DFT results

formula	space group	system	method	remark	result	observed
In6P3As2Sb	Pmm2	-	r²SCAN	-	D_calc 5.187 g cm⁻³; avg. NN distance rNN 2.614 angstrom; lattice parameter a 4.303 angstrom; lattice parameter b 4.303 angstrom; c 18.22 angstrom; average of the 4 shortest interatomic distances from the In site 2.635 angstrom	-
chalcopyrite AlAgSe2	-	ε_[100] = +2%, uniaxial	PBEsol	-	ΔE vs. the undeformed cell 1.068 meV atom⁻¹; uniaxial normal stress (compression negative) 0.726 GPa	-
RuTeSe	Pmn21	-	PET-OMat-S (machine-learned potential)	without LO-TO splitting	highest-frequency Γ mode without LO–TO splitting 248 cm^-1	-
Cs2SnBrI3	Immm	-	GW (G0W0@HSE06)	-	computed lowest direct bandgap 2.149 eV	-
RuRh2Ag	P4/mmm	-	rev-vdW-DF2	-	formation energy from the elements 0.12 eV per atom	-
Ti5Sc	P-62m	-	HSE06	-	cell volume per atom 18.2 A^3/atom	-
SrBaSe2O8	P-3m1	-	MACE-MPA-0 (machine-learned potential)	-	formation energy from the elements -1.81 eV per atom	-
alpha-SnS	Pnma	-	LAK	-	computed energy gap 1.82 eV	band gap 1.08 eV (orthorhombic)
BeZn3STe3	R3m	-	PBEsol+U+SOC	-	orientationally averaged effective hole mass (harmonic average) 0.255 m_0	-
Sr2AuO2Br	R-3m	-	r²SCAN	-	cell volume per atom 23.2 A^3/atom	-
Al2Ag2Se3Te	C2	(001) biaxial strain, ε = -2%	PBEsol	without LO-TO splitting	highest-frequency Γ mode without LO–TO splitting 358 cm^-1	-
AlCu4Sc	F-43m	-	HSE12s	-	cell volume per atom 14.2 A^3/atom	-